Computed values

HSE06 predicts that Mg on Hf's site next to interstitial H in HfZrO4 (Pc) (net spin 0 μB at charge +1 and 1 μB at charge 0) (remark: one charge is never the lowest (negative U); from an extrapolated curve; such values missed their lab check) has a relaxation energy (charge +1, from the geometry of charge 0) of 3.16 eV and a relaxation energy (charge 0, from the geometry of charge +1) of 4.29 eV.

LDA on r2SCAN+rVV10 geometries predicts that a shorted capacitor of polar (Pca21) Hf0.5Zr0.5O2 (001) on Ti-ended TiN(111) and under Ta-ended TaN(111) (8 cation planes thick, ordered alloy, rock-salt TiN and rock-salt TaN strained to fit the film, abrupt single-domain model, polarization counted from cubic fluorite, polarized toward the top interface) (remark: the same calculation in HSE06 missed its lab check) has an electron barrier (interface that the polarization points away from) of 0.80 eV, an electron barrier (interface that the polarization points toward) of 1.52 eV, a hole barrier (interface that the polarization points away from) of 3.21 eV and a hole barrier (interface that the polarization points toward) of 2.48 eV.